DFT results

We ran hybrid DFT (HSE06) on a nearest-neighbor Si_Hf–W_Hf pair in monoclinic hafnium dioxide (charge +1, spin 1/2, about C1 symmetry, nucleus: O with 1 W at 1.91 Å and 2 Hf at 2.23 to 2.28 Å, 1.91 Å from the atom with the most spin) and found that its Fermi contact hyperfine coupling a_iso of ¹⁷O is 1.76 MHz, its anisotropic ¹⁷O hyperfine coupling constant b (A∥ = a + 2b) is -5.38 MHz, its eQV_zz/h at the ¹⁷O nucleus is 2.12 MHz, its asymmetry parameter η is 0.89, its local spin population from Voronoi analysis is 0.024 electrons and its p-projected spin magnetization within the atom's PAW sphere is 0.002 electrons.
When Rh_C in vanadium aluminium carbide (#194) is calculated with PBEsol on r²SCAN geometries (remark: not checked against measurements), the heat of solution of rhodium (references: bulk Rh, diamond-phase carbon) is 5.30 eV.